GGA-PBEsol predicts that tetragonal TaVS5 (I4mm) has a volume of 31.0 Å³/atom.